Simulation summary

Task: estimate the GGA-PBEsol result for BaAg5 [F-43m].
Answer: softest optical mode frequency at q = 0 (negative if unstable) 46.68 1/cm

Task: estimate the mTASK result for PB3O6 [C2].
Answer: CBM effective mass 1.52 m_0

Task: estimate the PET-MAD-S 1.6 (machine-learned potential) result for YGeTe [P4/nmm].
Answer: volume 25.6 Å^3/atom

Q: What does GGA-PBEsol give for KMgTeI [P3m1] (remark: without LO-TO splitting)?
A: The highest phonon wavenumber at q = 0 (without LO–TO splitting) is 271 1/cm.

Q: What does r²SCAN give for Mo2H [C2/m]?
A: The calculated energy band gap is 0.00 eV.

Q: What does HSE give for CaNiC [P42/mmc]?
A: The incompressibility is 101 GPa.

Experiment gives In2S3 (β, tetragonal, spinel type, I41/amd) a smallest direct gap of 2.03 eV.
Q: What does GGA-PBEsol give for ε-indium sulfide?
A: The calculated smallest direct gap is 0.683 eV.

Task: estimate the r²SCAN result for Ti4TaCu3 [P4/mmm].
Answer: formation energy -0.02 eV/atom